{"compound": "AlPd₂", "space_group": "I4/mmm", "system": "neutral Pd vacancy (V_Pd)", "method": "r²SCAN with the RPA's correction", "RPA-corrected palladium vacancy formation energy [eV]": 1.89}
{"compound": "Be₂Pd₃La", "space_group": "P6/mmm", "system": "neutral Pd vacancy (V_Pd)", "method": "r²SCAN with the RPA's correction", "RPA-corrected palladium vacancy formation energy [eV]": 2.79}